Computed values

Calculations on Rh2Pd13 (space group P-1) with r2SCAN yield a formation energy of 0.02 eV per atom.